Calculated properties

Task: estimate the r²SCAN with HSE06 band edges result for a Cu-site vacancy (VCu) in tetragonal Ag1 Cu2 P1 Se4 (I4̄2m).
Answer: (0/−1) charge transition level above the VBM 0.04 eV and (0/−1) charge transition level below the CBM 1.21 eV

Q: What does HSE06 give for Pm on Y's site in YScO3 (Ibca) (site 8e at 0 0.25 0.04) (remark: 4f levels left out)?
A: The (0/−1) charge transition level above the VBM is 5.31 eV, the (0/−1) charge transition level below the CBM is 0.32 eV, the (−1/−2) charge transition level above the VBM is 5.40 eV and the (−1/−2) charge transition level below the CBM is 0.24 eV.